Calculations on N in place of O with additional F near the interface of amorphous SiO$_{2}$ atop amorphous InGaZnO$_{4}$ in model 2 (6.4 Å into the amorphous InGaZnO4 from interface 1) with HSE06 (remark: one site in one model; includes a wider rearrangement of the stack; not checked against measurements) yield a binding energy of F relative to a free F atom (positive if bound), charge state +2 before and after binding of 2.91 eV and a binding energy of F relative to a free F atom (positive if bound), charge state 0 before and after binding of 2.98 eV.

Calculations on N_O-F complex near the a-Al$_{2}$O$_{3}$/a-InGaZnO$_{4}$ interface (2.5 Å into the amorphous InGaZnO4 from interface 1) with HSE06 (remark: one site in one model; includes a wider rearrangement of the stack; its depth differs with its charge; not checked against measurements) yield an E$_{b}$(F) at E$_{F}$ = E$_{V}$ of a-InGaZnO$_{4}$ (vs. free F atom, E$_{b}$ > 0 means bound) of 1.34 eV and a F binding energy with E$_{F}$ at midgap of a-InGaZnO$_{4}$ (free-atom reference, positive = bound) of 2.78 eV.